1. Ti<sub>5</sub>Si<sub>3</sub> (pentatitanium trisilicide) (P6<sub>3</sub>/mcm), Ti excess of 0.2 at.%: r2SCAN + dilute-defect thermodynamics (remark: this method missed its lab check on diffusion in compounds) apparent activation energy for diffusion parallel to c by the Si vacancy mechanism at 300 °C, formation and migration energies combined 3.46 eV, apparent activation energy for diffusion parallel to c by the Ti vacancy mechanism at 300 °C, formation and migration energies combined 4.97 eV
2. sinoite (disilicon dinitride oxide), H-vacancy pair (H<sub>i</sub>–V<sub>Si</sub>), charge -2, spin 1/2, about C1 symmetry, nucleus: O with 2 Si at 1.62 to 1.63 Å, 2.7 Å from the atom with the most spin: hybrid DFT (HSE06) ¹⁷O A<sub>iso</sub> -2.58 MHz, b(¹⁷O) in A∥ = a + 2b -1.85 MHz, ¹⁷O quadrupolar coupling constant C<sub>Q</sub> -5.25 MHz, η 0.11, net spin within the atom's Voronoi cell 0.008 electrons, l = 1 component of the spin population in the atom's PAW sphere 0.007 electrons
3. adsorbate-free Al(111), Hf atom (bonded to 4 Cl, and to 3 Al of the surface) of intact adsorbed HfCl4, at a coverage of 0.91/nm²: RPBE ΔSCF on r2SCAN+rVV10 geometries (remark: not checked against measurements; less sure for a transition metal in a compound) hafnium 4f7/2 core-electron binding energy shift (ΔCEBE) from Hf bonded to 4 Cl in gaseous HfCl<sub>4</sub>, after addition of the work function of the surface without adsorbate -4.18 eV
4. SiI<sub>3</sub>CH<sub>2</sub>CHCH<sub>2</sub> adsorbed on the Co/Si termination of CoSi(100): optB88-vdW//rev-vdW-DF2 (remark: the same calculation in rev-vdW-DF2 missed its lab check) adsorption energy (negative values indicate binding) -2.36 eV, formation energy w.r.t. CH<sub>4</sub>(g) + SiH<sub>4</sub>(g) + HI(g) + H<sub>2</sub>(g) -1.65 eV
5. a free-standing (100) film of 6 cation layers cut from monoclinic (P21/c) Hf0.5Zr0.5O2, Hf and Zr in alternate planes, with 2 H2O taken up on each face per 27 Å² cell: LDA on r2SCAN+rVV10 geometries (remark: the same calculation in r2SCAN+rVV10 missed its lab check) surface energy per unit area (mean of both faces, relative to the crystal and free H2O at 0 K) -0.6 J/m², ΔE per adsorbed H<sub>2</sub>O with respect to the clean film (negative when adsorption is favored) -2.118 eV
6. InGaZnO<sub>4</sub> (amorphous, low density, 5.24 g/cm³), O atom (bonded to 1 Ga and 2 Zn at 1.81 to 1.93 Å), quenched sample no. 6, free of defects: r2SCAN with semicore states (remark: such values missed their lab check; a learned potential made the glass) ¹⁷O quadrupole coupling C_Q (eQV_zz/h) 4.82 MHz
7. diamond cubic elemental silicon (Fd-3m), C-Al pair (C<sub>i</sub>–Al<sub>Si</sub>), charge 0, spin 1/2, about C2v symmetry, nucleus: Si with 4 Si at 2.34 to 2.36 Å, 5.26 Å from the atom with the most spin, mean of 4 alike: hybrid DFT (HSE06) (remark: the isotropic part lacks core polarization) ²⁹Si A-tensor principal component of least magnitude -9.91 MHz, ²⁹Si principal hyperfine coupling constant (intermediate in magnitude) -10.2 MHz, ²⁹Si HF tensor principal value A<sub>ii</sub> (largest in magnitude) -14.4 MHz
8. clean TiN(100) surface, reaction NMe3 → C3H8N* + H* (by C-H scission, with the H going to the surface's N; NMe3 = trimethylamine), 1.16 nm² surface unit cell: rev-vdW-DF2//r2SCAN+rVV10 (remark: not checked against measurements) energy of the adsorbed products relative to the separated reactants 0.48 eV
9. a-In-Ga-O (cation ratio In:Ga = 1:1), O atom (neighbours Ga at 1.84 Å (which has 4 O), In at 2.08 Å (5 O), In at 2.10 Å (5 O)), pristine structure from quench run 3, 1 eV line broadening, absolute energy scale set by the measured peak of ZnO: LAK with a full core hole on r2SCAN geometries (remark: such values missed their lab check; a learned potential made the glass) leading-edge position of the O K-edge XAS at σ<sub>abs</sub> = 0.25 Mb 531.85 eV, spectral centroid E<sub>c</sub> of the oxygen K-edge absorption in the range 528 to 548 eV 538.73 eV, O K-edge XANES peak energy (peak 1 of 4) 533.1 eV, O K-edge absorption peak energy (2nd of 4 peaks) 536.8 eV, oxygen K-edge NEXAFS peak position (3rd peak out of 4) 538.8 eV, O K-edge XANES peak energy (peak 4 of 4) 546.4 eV
10. reaction WCl<sub>5</sub>(SH)(g) + e⁻ → WCl<sub>5</sub>⁺(g) + SH⁻(g) + e⁻: ωB97M-V//ωB97X-D3(BJ) (remark: not checked against measurements) thermodynamic energy threshold E<sub>thr</sub> at 0 K 7.68 eV
11. monoclinic hafnium dioxide (P2<sub>1</sub>/c), C substituting for O (CO), at the O site with 3 Hf neighbors (average distance 2.08 Å), spin moment 1 μB in the +1 charge state and 0 μB in the 0 charge state, with the 0 charge state in a metastable structure: HISS (remark: it has rearranged away from the named sites; one charge is never the lowest (negative U); the carrier changes its orbital on the way; the host also self-traps holes; such barriers missed their lab check, and real ones can be far lower) Marcus activation energy for hole capture by the defect in charge state 0 1.14 eV
12. a-In–Ga–Zn–O with cation ratio In:Ga:Zn = 2:1:3, O atom (bonded to 1 In and 3 Zn; 3.74 Å from the defect) at interstitial H (charge -1; as a hydroxyl; nearest metals In at 2.5 Å, Zn at 2.7 Å, In at 2.8 Å, In at 2.8 Å and In at 3.1 Å): DFT (r2SCAN) (remark: not checked against measurements; a learned potential made the glass; it may ionize in a larger cell; metals trap two of the electrons, and in HSE06 such forms are almost never as stable as charge +1; includes a lasting rearrangement of the glass; without the cell's charged background, about 0.2 eV higher per unit of positive charge; with the core hole its sign may differ) initial-state O 1s core-level binding energy shift relative to the O average in the defect-free film -0.12 eV, initial-state O 1s core-level binding energy shift relative to the same atom in the defect-free structure 0.14 eV
13. freestanding ZrO<sub>2</sub> membrane with (001) faces and 6 cation layers, derived from the polar oIII polymorph (Pca2_1), 1 HCl added per 27 Å² cell on each of the two surfaces, polar c axis, (+) and (−) faces those of the as-cut slab: PBEsol on r2SCAN+rVV10 geometries (remark: not checked against measurements; the film left that phase as it relaxed, and what it became depends on the search; sensitive to the arrangement of H) E<sub>vac</sub> at the face with positive polarisation charge referenced to E<sub>vac</sub> at the face with negative polarisation charge -0.25 eV
14. an adlayer of NO on Si-terminated tetragonal MoSi2(112), 1.24 nm² cell: r2SCAN+rVV10//rev-vdW-DF2 (remark: not checked against measurements) mean adsorption energy per adsorbate at 0.8 per nm² (negative values mean binding) -2.55 eV
15. hydrogen–osmium neutral-atom pair in isolation, lowest state found, E(AB) − E(A) − E(B): scalar-relativistic MP2 (remark: not checked against measurements; less sure, as one determinant describes the pair poorly) interaction energy ΔE<sub>int</sub> at 0.07 Å 8260.6 eV, interaction energy ΔE<sub>int</sub> at 0.1 Å 4703.5 eV, interaction energy ΔE<sub>int</sub> at 0.125 Å 3218.9 eV, interaction energy ΔE<sub>int</sub> at 0.15 Å 2303.3 eV, interaction energy ΔE<sub>int</sub> at 0.3 Å 507.8 eV
16. ferroelectric Pca21 HfO<sub>2</sub> with the Y_Hf–V_O pair at a head-to-tail 90° (011) domain wall, a twin that exchanges b and c, by the operation (a,c,b), charge +1, defect at (0, 0, 0) and (0.25, -0.25, -0.25) of the non-polar parent's cell, 3-fold O site, one defect per 74 Å² of wall: r2SCAN on r2SCAN+rVV10 geometries (remark: not checked against measurements; the periodic cell distorts the wall's potential step; uncorrected for its images' field, which can attract the wall) magnitude of the energy change of the defect from one domain to the other 0.001 eV
17. otherwise clean Si<sub>0.5</sub>Ge<sub>0.5</sub>(001)(2×1) of an unrelaxed epilayer lattice-locked to silicon, −2.0% biaxial strain, reaction BH* → B* + H* (decomposition of an adsorbed fragment; the group's H moves to a surface Ge atom that is bonded to its site) bridging neighbouring atoms of two dimers in one row (Si and Si), surface cell area 2.36 nm²: RPBE//r2SCAN+rVV10 (remark: r2SCAN+rVV10 missed its lab check on barriers; one random arrangement of the alloy; the reference surface relaxed to a lower form; the surface rearranged as it relaxed) activation energy barrier (E<sub>a</sub>) 1.96 eV, reverse barrier 1.26 eV
18. Al at the Σ27 (115)[1-10] symmetric tilt grain boundary in fcc Cu, Cu-site substitution, solute areal density 3.01 nm⁻²: DFT (r2SCAN) (remark: may depend on the cell's size) shortest Al–Al interatomic distance 2.53 Å, nearest-neighbour Al–Cu spacing (minimum) 2.59 Å, Δδ<sub>n</sub> (normal expansion, relative to clean GB) 0.04 Å
19. gas-phase reaction GeBr4 + HF → GeFBr3 + HBr: ωB97M(2)//PBE0-D3(BJ) (remark: not checked against measurements; the barrier from the reactants' complex may be much higher) single-step enthalpy barrier at 298 K from separated reactants 125.1 kJ mol⁻¹
20. gaseous Mo(CO)(NO)⁻, singlet, anion of: carbonyl(nitrosyl)molybdenum: ωB97M-V//ωB97X-D3(BJ) (remark: the triplet is spin-contaminated, so the true gap may differ much; spin-contaminated) electronic energy of the triplet state with respect to the singlet state 0.15 eV
21. wurtzite cadmium(II) selenide, B substituting for Se (BSe): r2SCAN+rVV10 (remark: this charge state isn't settled) QTAIM charge of the B atom with the defect in the -1 charge state -0.55 e
22. AlOF in amorphous form, reaction Al(hfac)* + F* + Hhfac(g) → Al(hfac)2* + HF(g) at a top Al atom (originally bonded to 4 F and 2 O), reconstructed surface, 1.39 nm² cell: RPBE//r2SCAN+rVV10 (remark: not checked against measurements; a state may be metastable; one site of one small amorphous model) reaction energy of the ligand's uptake 1.70 eV
23. aqueous cleavage of the Si-N bond of Si(NH2)2-NH in the ring Si(NH2)2NH(SiH2NH)2 (a cluster model of silicon nitride) by water, associative route in pure H₂O, 3 explicit waters in addition to the reactants: PBE0-D3(BJ)/SMD//B3LYP-D4 (remark: this method missed its lab check; ωB97M-V's Si-N barriers are far below those from measured etch rates) ΔG‡(25 °C, largest rise from reactants or any earlier minimum) 73.3 kJ mol⁻¹, log10 of the Eyring rate constant per bond (s⁻¹) in pure water at 25 °C -0.1
24. the reaction AlH2(Me-amd)* → AlH(Me-amd)* + H* on IrAl(110), Me-amd: N,N'-dimethylacetamidinate: non-spin-polarized r2SCAN+rVV10//rev-vdW-DF2 (remark: the same calculation in rev-vdW-DF2 missed its lab check; these minima needn't be the lowest) ΔE‡_fwd relative to the local minimum adjoining the TS on the reactant side 0.173 eV, reverse E<sub>a</sub> from the product-side minimum next to the TS 0.019 eV
25. potassium–strontium neutral-atom pair in isolation, energies in the center-of-mass system, collision at zero impact parameter, lowest state found: scalar-relativistic ωB97M-V (remark: not checked against measurements) r<sub>min</sub>(E = 1 eV) 2.976 Å, r<sub>min</sub>(E = 3 eV) 2.371 Å, r<sub>min</sub>(E = 10 eV) 1.846 Å, r<sub>min</sub>(E = 30 eV) 1.468 Å, r<sub>min</sub>(E = 100 eV) 1.101 Å, r<sub>min</sub>(E = 300 eV) 0.817 Å
26. hydroxylated (101) surface of α-cristobalite SiO<sub>2</sub>, 4.9 OH nm⁻², all single silanols, reaction O-Hf(NEtMe)3* + glycol → O-Hf(NEtMe)2(OCH2CH2OH)* + HNEtMe (co-reactant's ligand exchange; following O-H* + Hf(NEtMe)4 → O-Hf(NEtMe)3* + HNEtMe; the grafted Hf is bonded to one O and one OH of the surface), surface cell area 1.63 nm²: r2SCAN+rVV10 ZPE correction to the activation barrier, relative to the adsorbed state -0.08 eV, difference in zero-point energy between the transition state and the separated reactants -0.05 eV, change in zero-point energy on adsorption, before reaction 0.03 eV, ZPE correction to the reaction energy, separated reactants → separated products 0.00 eV
27. a-In–Ga–Zn–O with cation ratio In:Ga:Zn = 4:2:3, O atom (bonded to 2 Ga and 1 Zn; to 1 In, 2 Ga and 1 Zn without the defect; 2.19 Å from the defect) at an O vacancy (charge +2; the missing O was bonded to 1 In, 2 Ga and 1 Zn; nearest metals In at 2.2 Å, Ga at 2.2 Å, Ga at 2.4 Å, Zn at 3.1 Å and Ga at 3.2 Å): DFT (r2SCAN) (remark: not checked against measurements; a learned potential made the glass; the structure isn't a minimum in HSE06; without the cell's charged background, about 0.2 eV higher per unit of positive charge; with the core hole its sign may differ) initial-state O 1s core-level binding energy shift relative to the O average in the defect-free film 0.56 eV, initial-state O 1s core-level binding energy shift relative to the same atom in the defect-free structure 0.41 eV
28. Ge(100)-(2×1), with one SH and one H on each dimer, and every SH on the same side of the row, recoil ejection of SH from the surface, kick along the outward normal to the group SH as a whole, which has 1 S-Ge bond to the surface and whose S lies 0.23 Å below the highest atom, 1.28 nm² cell at 0 K, one trajectory after a recoil of 3.325 eV: r2SCAN molecular dynamics restoring force on the SH group at t = 13.09 fs 1.93 eV/Å, restoring force on the SH group at t = 26.08 fs 1.74 eV/Å, restoring force on the SH group at t = 45.88 fs 1.33 eV/Å, restoring force on the SH group at t = 70.08 fs 0.60 eV/Å, restoring force on the SH group at t = 103.08 fs 0.30 eV/Å
29. an antiparallel bilayer of PtS2 in AbC CbA stacking, at +4% biaxial strain, sites lettered from the bottom, anions in capitals: optB86b-vdW (remark: not checked against measurements; sensitive to the choice of valence shells) energy referenced to the AbC AcB stacking order 133.90 meV per unit cell, spacing of the atomic planes bounding the van der Waals gap 3.623 Å
30. an isolated pair of neutral Cs and Pb atoms, lowest electronic state found, head-on collision, by centre-of-mass energy: scalar-relativistic ωB97M-V (remark: not checked against measurements; lacks spin-orbit coupling, which matters here) r<sub>min</sub>(E = 1 eV) 2.542 Å, r<sub>min</sub>(E = 3 eV) 2.317 Å, r<sub>min</sub>(E = 10 eV) 2.004 Å, r<sub>min</sub>(E = 30 eV) 1.687 Å, r<sub>min</sub>(E = 100 eV) 1.344 Å
31. the gas-phase reaction B(nPr)3 → B(nPr)2 + nPr: a collision-limit estimate on ωB97M(2)//PBE0-D3(BJ) (remark: not checked against measurements) log10(k∞,max/s⁻¹) at 200 °C -25.7, log10(k∞,max/s⁻¹) at 300 °C -17.6, log10(k∞,max/s⁻¹) at 400 °C -11.9
32. Heusler Ga<sub>2</sub>LiRh: hybrid DFT (HSE06) (remark: not checked against measurements) areal ballistic conductance for transport normal to the (001) plane 0.926 ×10¹⁵ S/m², areal ballistic conductance for transport normal to the (110) plane 0.889 ×10¹⁵ S/m², areal ballistic conductance for transport normal to the (111) plane 0.925 ×10¹⁵ S/m², ballistic conductance per area, mean over all planes 0.913 ×10¹⁵ S/m²